Simulation summary

| Crystal | System | Theory | Remark | Result |
|---|---|---|---|---|
| an O vacancy with added Cl near the interface of amorphous HfO2 on amorphous SiO2 | 5.5 Å into the amorphous HfO2 from interface 1 | HISS | one site in one model; includes a wider rearrangement of the stack; its depth differs with its charge; not checked against measurements | energy gain on capture of a free Cl atom (positive if bound), Fermi level at the a-HfO₂ conduction band minimum 4.10 eV |
| N dangling bond (back-bonded to two Si atoms) with added Cl near the Si₄O₅N₂/Si(001) interface | within non-crystalline Si₄O₅N₂, 4.5 Å from interface no. 2 | HSE06 | one site in one model; the site was built around H, so may be tight; a lower structure may be missing; not checked against measurements | binding energy with respect to atomic Cl (positive = exothermic binding), q = 0 → 0 2.43 eV; BE relative to gas-phase atomic Cl (EF − EV = 0 in Si, positive = favorable binding) 2.08 eV; binding energy Eb with respect to a free Cl atom (EF at Si mid-gap, Eb > 0 if bound) 1.52 eV; binding energy referenced to a single Cl atom in vacuum (n-type limit with EF at the Si CBM, positive for exothermic binding) 0.96 eV |
| V_O–Cl complex near the o-Hf₀.₅Zr₀.₅O₂(100)/a-SiO₂ interface | orthorhombic Hf₀.₅Zr₀.₅O₂ side, distance to interface 1 = 0.7 Å | r2SCAN | one site in one model; a lower state of another sort isn't counted; not checked against measurements | binding energy (positive if bound) relative to a free Cl atom (Fermi level at the VBM of orthorhombic Hf0.5Zr0.5O2) -0.22 eV; binding energy (positive if bound) relative to a free Cl atom (Fermi level at mid-gap of orthorhombic Hf0.5Zr0.5O2) 2.00 eV |
| Si dangling bond with C, C, N back bonds plus an extra Cl, near the interface of nitrided SiO₂ and 4H-SiC(112̄0) | depth 0.7 Å in 4H-SiC, interface 2 | HSE06 | one site in one model; the site was built around H, so may be tight; a lower structure may be missing; not checked against measurements | binding energy with respect to atomic Cl (positive = exothermic binding), q = 0 → 0 3.86 eV; binding energy relative to an isolated Cl atom (positive if bound) with the Fermi level at the 4H-SiC valence band maximum 2.46 eV; chlorine binding energy referenced to the isolated atom (Fermi energy at the center of the 4H-SiC bandgap, positive if favorable) 3.86 eV; binding energy relative to an isolated Cl atom with the Fermi level at the conduction band minimum of 4H-SiC (positive = bound) 3.49 eV |